Computed values

TaRuFeAl (F-43m), neutral Fe vacancy, 32-atom cell, from the pure elements; DFT-r2SCAN; formation enthalpy: 1.98 eV
SrIrIn2Ga2 (Pmma); DFT-r2SCAN; DOS within ~0.4 eV of EF: 0.270 states/eV per atom